First-principles data

| formula | symmetry | theory | volume [Å³ per atom] |
|---|---|---|---|
| WTi₂CN₂ | #156 | PET-OMAD-S (machine-learned potential) | 10 |
| HgCdTe₂ | #115 | MACE-MPA-0 (machine-learned potential) | 37 |